Simulation summary

r²SCAN+U predicts that the (10-10) surface of BaAg2MnV2O8 (P-3) (ending in O (out of AgVO2) over AgVO (out of AgVO2) and O) has a magnetization integrated within the sphere around each topmost Mn atom of 4.09 Bohr magnetons.

r²SCAN+U predicts that monoclinic Ti4CO5(001) surface (C2/m) (terminated by O over Ti and, on the other side, terminated by O over O and Ti) has an averaged surface energy E_surf of 1.02 J/m² and an isotropic part of the mean tensile surface stress of -0.5 N/m.